m-HfO2, F_O-N_O, charge +1, spin 1/2, on the O site with 3 Hf at a mean 2.08 Å and the O site with 3 Hf at a mean 2.08 Å, about C1 symmetry, nucleus: Hf with 6 O at 2.04 to 2.23 Å and 1 N at 2.12 Å, 2.12 Å from the atom with the most spin; DD-PBE0 on HSE06 geometries (remark: this charge is never the stable one; the isotropic part lacks core polarization); isotropic hyperfine coupling constant of ¹⁷⁷Hf -24.0 MHz; axial part (A∥ − A_iso)/2 of the ¹⁷⁷Hf hyperfine tensor -0.82 MHz